First-principles data

Si(001)-2×1 without spectator adsorbates, band of the bend of SiH bonded to two Ge and Si (the lower in wavenumber of 2 such; one mode per cell) at the reacting site after the step SiH2* → SiH* + H* (bridging neighbouring atoms of two dimers in one row (Ge and Ge)), 2.4 nm² surface cell
functional: DFT (PBEsol)
remark: not checked against measurements; the product may have lower forms
IR intensity per cell with the field normal to the surface: 0.0 km/mol